{"formula": "TaNb2Ru5", "sg": "Pbam", "xc": "r2SCAN+SOC", "density of states within about 0.4 eV of the Fermi level [states/eV per atom]": 0.503}
{"formula": "Ge5Si3C6", "sg": "Cm", "xc": "HSE", "density of states within about 0.4 eV of the Fermi level [states/eV per atom]": 0.091}
{"formula": "A15 V3Sn", "xc": "HISS", "density of states within about 0.4 eV of the Fermi level [states/eV per atom]": 0.715}
{"formula": "Ta4W2Mo3", "sg": "P-3m1", "case": "point defect Hf_Ta (next to 7 Mo, 4 Ta and 3 W), 25% Hf-doped", "xc": "r²SCAN", "density of states within about 0.4 eV of the Fermi level [states/eV per atom]": 0.765}
{"formula": "Ta2PdSe6", "sg": "C2/m", "xc": "rev-vdW-DF2", "density of states within about 0.4 eV of the Fermi level [states/eV per atom]": 0.207}
{"formula": "CoAg3Cu4", "sg": "R3m", "xc": "GGA-PBEsol", "density of states within about 0.4 eV of the Fermi level [states/eV per atom]": 0.503, "spin polarisation near the Fermi level [%]": -40.44, "largest spin moment on one atom [μB]": 1.647}
{"formula": "Ni4AuZn3", "sg": "Pmma", "xc": "vdW-DF-cx", "density of states within about 0.4 eV of the Fermi level [states/eV per atom]": 0.623}
{"formula": "SrMg8Zn4", "sg": "C2/m", "xc": "r2SCAN+SOC", "remark": "doubtful", "density of states within about 0.4 eV of the Fermi level [states/eV per atom]": 0.361}
{"formula": "W3Mo", "sg": "P4/mmm", "case": "neutral point defect V_W (next to 4 Mo and 4 W), supercell of 32 atoms", "xc": "GGA-PBEsol", "density of states within about 0.4 eV of the Fermi level [states/eV per atom]": 0.515}
{"formula": "TiO (titanium monoxide)", "sg": "P-62m", "case": "point defect Na_Ti (6-fold site), 1 of 18 replaced", "xc": "r2SCAN+SOC", "density of states within about 0.4 eV of the Fermi level [states/eV per atom]": 0.219}
{"formula": "Hf6PtSn", "sg": "Pm-3", "xc": "MVS", "density of states within about 0.4 eV of the Fermi level [states/eV per atom]": 0.835}
{"formula": "Ti2AlC", "sg": "R-3m", "case": "neutral point defect V_Al, supercell of 28 atoms", "xc": "r²SCAN", "density of states within about 0.4 eV of the Fermi level [states/eV per atom]": 0.468}